First-principles data

r2SCAN predicts that YCo2In5 in Immm has an average QTAIM charge of Y of 1.68 e, an average QTAIM charge of Co of -0.60 e and an average QTAIM charge of In of -0.09 e.
r²SCAN+rVV10 gives AgGe2SbTe4 in Fmm2 an average QTAIM charge of Ag of 0.20 e, an average QTAIM charge of Ge of 0.41 e, an average QTAIM charge of Sb of 0.54 e and an average QTAIM charge of Te of -0.39 e.
r2SCAN gives MoMnSb in F-43m an average QTAIM charge of Mo of 0.48 e, an average QTAIM charge of Mn of -0.19 e and an average QTAIM charge of Sb of -0.29 e.
r²SCAN+rVV10 predicts that C13H15NO3 in Cc has an average QTAIM charge of C of 0.31 e, an average QTAIM charge of H of 0.06 e, an average QTAIM charge of O of -1.21 e and an average QTAIM charge of N of -1.32 e.
r2SCAN gives Rb2ReO4 in C2/m an average QTAIM charge of Rb of 0.88 e, an average QTAIM charge of Re of 2.57 e and an average QTAIM charge of O of -1.08 e.
r²SCAN+rVV10 predicts that FrAgO in I4/mmm, No. 139 has an average QTAIM charge of Fr of 0.81 e, an average QTAIM charge of Ag of 0.34 e and an average QTAIM charge of O of -1.15 e.
r2SCAN gives Ca$_{2}$Rh$_{4}$Sn$_{3}$Sb in P$\bar{4}$m2, No. 115 an average QTAIM charge of Ca of 1.46 e, an average QTAIM charge of Rh of -0.96 e, an average QTAIM charge of Sn of 0.28 e and an average QTAIM charge of Sb of 0.08 e.
r2SCAN gives Ti3Ni3PdAs4 in Pm an average QTAIM charge of Ti of 1.45 e, an average QTAIM charge of Ni of -0.17 e, an average QTAIM charge of Pd of -0.42 e and an average QTAIM charge of As of -0.86 e.
r2SCAN predicts that ZrTa$_{4}$Mn$_{5}$ in P4/mmm, No. 123 has an average QTAIM charge of Zr of 1.16 e, an average QTAIM charge of Ta of 0.72 e and an average QTAIM charge of Mn of -0.81 e.
r2SCAN predicts that Sc3FeRu4 in P4/mmm has an average QTAIM charge of Sc of 1.48 e, an average QTAIM charge of Fe of 0.50 e and an average QTAIM charge of Ru of -1.23 e.
r²SCAN+U gives CrSnRuO$_{6}$ in P4$_{2}$nm, No. 102 an average QTAIM charge of Cr of 1.96 e, an average QTAIM charge of Sn of 2.61 e, an average QTAIM charge of Ru of 2.17 e and an average QTAIM charge of O of -1.12 e.
r²SCAN+U predicts that Rb$_{4}$KPu$_{3}$O$_{12}$ in I4/m, No. 87 has an average QTAIM charge of Rb of 0.87 e, an average QTAIM charge of K of 0.86 e, an average QTAIM charge of Pu of 2.71 e and an average QTAIM charge of O of -1.04 e.